compound; case; method; remark; energy of the initial state relative to the neutral dangling bond alone, H2 in the gas and a hole at the valence edge of InP [eV]; energy of the transition state relative to the neutral dangling bond alone, H2 in the gas and a hole at the valence edge of InP [eV]; energy of the final state relative to the neutral dangling bond alone, H2 in the gas and a hole at the valence edge of InP [eV]
In DB (neighbors: 2 P, 1 O) near the Al2O3/InP(001) interface (In-terminated InP); 0.5 Å into the InP from interface 1, the upper cation-terminated (001) face of InP against Al2O3, total charge +1, reaction: In-H + H in a bond of the channel → bare In + H2; HISS; "one path at one site in one model; the bonds that change differ from those named; an end point may not be fully relaxed; not checked against measurements"; -2.07; -0.46; -1.76